When ordered Sn0.25Si0.375Ge0.375 [No. 6] is calculated with r2SCAN, the theoretical band gap is 0.2 eV.
We ran HSE06 on AlSnTe3 [No. 162] ((0001) biaxial strain, ε = +1%) and found that its theoretical band gap is 0.9 eV.
When Co2TaSi2 [No. 69] is calculated with r2SCAN, the theoretical band gap is 0.0 eV.
When ordered Mg0.25Zn0.5Cd0.25S0.5Se0.5 [No. 6] is calculated with DSH, the theoretical band gap is 3.2 eV.
When Sc3AsS2Se4 [No. 8] (+2.25% strain applied along the [010] axis) is calculated with LDA, the theoretical band gap is 0.8 eV.
We ran PBEsol on FrCsAt2 [No. 123] ((001) biaxial strain, ε = +0.8%) and found that its theoretical band gap is 2.6 eV.
We ran r2SCAN+D3(BJ)-ATM on Ca2NbN3 [No. 15] and found that its theoretical band gap is 1.4 eV.
When MgNi [No. 123] is calculated with HISS, the theoretical band gap is 0.0 eV.
When NaLiAg2HfS4 [No. 111] ((001) biaxial strain, ε = -1%) is calculated with DSH, the theoretical band gap is 3.7 eV.
When BeCd3Te4 [No. 156] is calculated with DD-RSH-CAM+SOC, the theoretical band gap is 1.8 eV.
When BaCa8P6 [No. 148] is calculated with WC, the theoretical band gap is 1.4 eV.
We ran rev-vdW-DF2 on LiScI4 [No. 10] and found that its theoretical band gap is 1.5 eV.
We ran HSE06 on Al3As2Sb [No. 44] ((010) biaxial strain, ε = +4.5%) and found that its theoretical band gap is 1.5 eV.
When CrPd4 [I4/m] is calculated with HSE06 (remark: not the ground state), the theoretical band gap is 0.0 eV.
We ran HSEsol on TaSi2C3 [No. 156] (under uniaxial strain of +2% in the [0001] direction, other dimensions fixed) and found that its theoretical band gap is 0.0 eV.
When ordered Hf0.5Ti0.5Al2 [No. 216] is calculated with HSE06, the theoretical band gap is 0.0 eV.
When CdAlPS [No. 160] is calculated with HSE06, the theoretical band gap is 2.8 eV.
We ran HSE06 on Pr2Sn2O5S2 [I4/mmm] (remark: doubtful) and found that its theoretical band gap is 1.6 eV.
When YCuBC [P4/nmm] is calculated with PBEsol, the theoretical band gap is 0.0 eV.
We ran LAK on BaRhSiGe2 [Fmm2] and found that its theoretical band gap is 0.0 eV.
We ran LDA on ordered Hf0.5Zr0.5RuBi [No. 115] (lattice fixed to that of HfZrRu2Sb2) and found that its theoretical band gap is 0.0 eV.
When ordered Ge0.75Sn0.25O2 [No. 10] is calculated with HSE06, the theoretical band gap is 3.2 eV.
We ran B1WC on AuGeP [R3m] and found that its theoretical band gap is 1.3 eV.
When fluorite-type CoSi2 [Fm-3m] (+2% biaxial strain in the (111) plane) is calculated with SCAN+rVV10, the theoretical band gap is 0.0 eV.